formula, symmetry, case, functional, remark, result
Ti₆Ga₂As, P6̄2m, "(101̄0) surface, 6.0 Å slab", AM05, -, work function 3.56 eV
Zr₃CrAl₂C₂, P3m1, "Fe substituting for Cr, 1 in every 4 substituted", PBEsol+DMFT, -, largest lasting moment of a d shell in the paramagnet 0.995 μB; largest instantaneous moment of a d shell 2.216 μB
NbRu₅NiAl₅, I4̄m2, "neutral Al vacancy (site 3 of 3), periodic cell with 24 atoms", r2SCAN+rVV10, -, density of states within about 0.4 eV of the Fermi level 0.581 states/eV per atom
Ti5NbRu6, Immm, "(001) surface, 13.0 Å film", HSE06, -, computed band gap 0.00 eV
In8As3Sb5, Cm, "S substituting for As (site 2 of 3), 1 in 9", HSE06, doubtful, substitution energy 0.02 eV
InSn₅, Cmmm, "(010) surface, 14.4 Å slab", BEEF-vdW, doubtful, work function 4.26 eV
ordered In₀.₄Ga₀.₆As₀.₈Sb₀.₂, I4̄m2, "neutral Sb on the Ga site (site 2 of 2), 30-site supercell, all Δμ = 0 relative to the elemental phases", HSE06, doubtful: it includes the strain energy of another functional's geometry, formation energy 2.58 eV
InCrO₃, Pnma, "(100) surface, 10.7 Å slab", r²SCAN, not the ground state, net magnetic moment 0.60 μB per atom
ordered InP₀.₅Sb₀.₅, P2₁/m, "(010) surface, 8.3 Å slab", PBEsol, -, surface energy 0.49 J/m²
BaScAuSe3, P21/m, "(010) surface, 6.1 Å film", PET-MAD-S 1.6 (machine-learned potential), -, surface energy 0.66 J/m²
InGa3As4, Pm-3m, -, MACE-MPA-0 (machine-learned potential), -, shear modulus (Hill average) 32.29 GPa; Young's modulus (Hill average) 83.84 GPa; Poisson's ratio (Hill average) 0.298
BaAg5Ga2, Immm, "(010) surface, 7.5 Å film", PET-OMAD-S (machine-learned potential), -, surface energy 0.82 J/m²
orthorhombic TlO4Cl, Pnma, "(001) surface, 11.2 Å film", optB86b-vdW, -, ionization potential 7.46 eV
trirutile MgBi₂O₆, -, "N substituting for O (site 1 of 2), 1 in every 24 substituted", PBEsol, -, net spin moment of the cell 0.956 μB; largest spin moment on one atom 0.790 μB
Hf₃Pd₅, P4/mmm, "(110) surface, 12.0 Å slab", r2SCAN+D3(BJ)-ATM, -, density of states within about 0.2 eV of the Fermi level 0.526 states/eV per atom
CdSnPSb, I212121, "Fe substituting for Sn, 1 in 8", r2SCAN+rVV10, -, net spin moment of the cell 4.078 μB; largest spin moment on one atom 3.359 μB
La3GeN, -, "(100) film, about 10 Å thick (on the ordered crystal's own axes), with Gd for the outermost La", PBEsol, -, mean distance to the nearest neighbour 2.525 Å; height between the outermost atoms 9.191 Å; distance from a replaced site to the nearest atom of the rest of the film 2.131 Å
Sc6Ag5Bi, Immm, "neutral Sc vacancy (next to 7 Ag, 1 Bi and 6 Sc), 24-atom cell", r²SCAN, -, mean outward shift of the defect site's first shell of neighbours 0.032 Å; largest shift of a host atom 0.713 Å
BaZrGeO5, C2/c, "Bi substituting for Ge, 1 in 4", r²SCAN, -, substitution energy 3.75 eV
Ir₃Si, I4/mcm, "Sc substituting for Ir (13-fold site), 1 in every 24 substituted", r²SCAN, -, substitution energy -1.34 eV
V₂CoGa, P4/mmm, -, PBEsol+DMFT, -, largest lasting moment of a d shell in the paramagnet 0.434 μB; largest instantaneous moment of a d shell 1.890 μB
Ca₄RhAg₃, R3̄m, "Fe substituting for Rh, 1 in every 4 substituted", r²SCAN, -, lattice constant a 5.135 Å; lattice constant c 25.17 Å; mean distance from the doped site to its 8 nearest neighbours 3.201 Å; change in volume per atom 1.685 %
HfCuGe₂, P4/nmm, "(101) surface, 3.5 Å slab", LDA, -, density of states within about 0.2 eV of the Fermi level 0.583 states/eV per atom
Y₅Sn₃, P6₃/mcm, "As substituting for Sn, 1 in every 12 substituted", r²SCAN, -, substitution energy -0.89 eV
W₂TiVO₈, Imm2, -, optB88-vdW, -, density of states within about 0.4 eV of the Fermi level 0.505 states/eV per atom
LiBC₂O₄F₂, Cmcm, "neutral O vacancy (site 1 of 2), 40-site supercell, all Δμ = 0 relative to the elemental phases", HSE06, -, formation energy 4.85 eV
CaRhSb₂, P4/nmm, "(100) surface, 8.6 Å slab", HSE06, -, computed band gap 0.00 eV
ScZrZn₂, P4/mmm, -, r2SCAN+SOC, -, density of states within about 0.4 eV of the Fermi level 0.738 states/eV per atom
Ba₂Pd₄As₂BiSb, Cmcm, -, MS-PBEl, doubtful: it includes the strain energy of another functional's geometry, energy of mixing from BaPd2AsSb and BaPd2AsBi in the I4/mmm structure 2.131 meV/atom
CsHSe, R3m, "(11-20) surface, 16.8 Å film", r²SCAN, -, surface energy 0.17 J/m²
HfPt2Si2, I4/mmm, "(100) surface, 7.9 Å film", PET-MAD-S 1.6 (machine-learned potential), -, surface energy 1.42 J/m²
HfZr₃NbN₅, I4mm, "neutral Hf on the Zr site (site 2 of 3), periodic cell with 50 atoms", HSE06, doubtful, density of states within about 0.4 eV of the Fermi level 0.294 states/eV per atom